At the r2SCAN+D3(BJ) level, W$_{3}$VS$_{5}$Se$_{3}$ [P3m1] shows a density of states N(E) averaged over approximately E$_{F}$ ± 0.4 eV of 0.110 states/eV per atom, a spin polarization near E$_{F}$ of -38.91 % and a maximum atom-resolved spin moment of 0.963 μ_B.
According to DFT-PBEsol, a substitutional Cs impurity at the Ba site (8-fold site) in tribarium silicate (Ba$_{3}$SiO$_{5}$) [I4/mcm] (substitution level 1/12) has a calculated widest DOS gap near the Fermi level E$_{F}$ of 3.410 eV and a calculated energy gap between occupied and unoccupied states of 0.000 eV.
According to BLYP, La$_{3}$RhO$_{7}$ [Cmcm] has a density of states N(E) averaged over approximately E$_{F}$ ± 0.4 eV of 0.422 states/eV per atom, a spin polarization near E$_{F}$ of -44.90 % and a maximum atom-resolved spin moment of 0.870 μ_B.
At the DFT-PBEsol level, a neutral Al-on-vanadium antisite defect (3-fold site) in V$_{3}$AlC$_{2}$ [P6$_{3}$/mmc] (periodic cell with 48 atoms) shows a density of states N(E) averaged over approximately E$_{F}$ ± 0.4 eV of 0.484 states/eV per atom.
At the WC level, MgMnTe$_{2}$ [P$\bar{4}$m2] (remark: not the ground state) shows a magnetic moment of 1.2 Bohr magnetons per atom.
According to DFT (LDA), Sc substituting for Ta in 2H-TaSe2 [P63/mmc] (1 in 8) (remark: doubtful: the cells may differ in a second way, such as a distortion that only some of them made, so their differences needn't come from the stated change) has a density of states N(E) averaged over approximately E$_{F}$ ± 0.4 eV of 0.555 states/eV per atom.
At the DFT-r2SCAN level, W$_{2}$IrRh$_{5}$ [Amm2] shows a cell volume per atom of 14 Å3/atom.
At the DFT-r2SCAN level, a substitutional Nb impurity at the Pb site (6-fold site) in red lead (Pb$_{3}$O$_{4}$) [P4$_{2}$/mbc] (substitution level 1/12) (remark: doubtful) shows a net spin magnetic moment per cell of 0.500 μ_B and a maximum atom-resolved spin moment of 0.091 μ_B.
At the DFT-r2SCAN level, a (110)-oriented NiAu$_{4}$ surface [I4/m] (thickness t = 4.5 Å) shows a ⟨d$_{NN}$⟩ of 2.644 Å, a film thickness measured between the outermost atomic centers of 3.156 Å and a minimum interatomic distance of 2.601 Å.
According to DFT-r2SCAN, ZrCrGe [P$\bar{6}$2m] has a density of states N(E) averaged over approximately E$_{F}$ ± 0.2 eV of 0.428 states/eV per atom, a spin polarization near E$_{F}$ of -17.93 % and a maximum atom-resolved spin moment of 2.462 μ_B.
At the DFT-HSE06 level, a (100)-oriented Ba$_{4}$As$_{2}$O surface [I4mm] (thickness t = 5.1 Å) shows an electron affinity (EA) of 1.3 eV.
At the DFT-PBEsol level, a (001)-oriented clinopyroxene SrCoGe$_{2}$O$_{6}$ surface (thickness t = 10.5 Å) shows an ionization potential (IP) of 4.1 eV.
At the r2SCAN+SOC level, a neutral Mo-on-Te antisite defect (3-fold site) in MoSn$_{3}$S$_{4}$Te$_{4}$ [Cm] (periodic cell with 24 atoms) shows a density of states N(E) averaged over approximately E$_{F}$ ± 0.4 eV of 0.356 states/eV per atom.
At the DFT-PBEsol level, CuAgGa4As2Te4 [C222] (remark: doubtful: it relaxed to a cell whose proportions differ from the given one's by over 8%) shows a shear modulus (VRH average) of 24.73 GPa, a Young's modulus (Voigt–Reuss–Hill average) of 64.93 GPa, a largest normal-mode wavenumber at the simulation cell's Brillouin-zone center of 248.6 cm-1, an E$_{mix}$ (ref. CuGa$_{2}$AsTe$_{2}$ and AgGa$_{2}$AsTe$_{2}$, both I$\bar{4}$m2) of 4.288 meV atom⁻¹, a ν (Hill average) of 0.313 and a v$_{L}$ (polycrystal) of 3.956 km/s.
At the optB86b-vdW level, the (001) surface plane of cobalt monogermanide (CoGe) [Pnma] (thickness t = 9.1 Å) (remark: doubtful: it includes the strain energy of another functional's geometry) shows a surface energy σ of 2.1 J/m2.
At the DFT-HSE06 level, a substitutional Te impurity at the Mg site in magnesium acetylide (MgC$_{2}$) [P4$_{2}$/mnm] (substitution level 1/8) shows a calculated widest DOS gap near the Fermi level E$_{F}$ of 1.440 eV and a calculated energy gap between occupied and unoccupied states of 1.440 eV.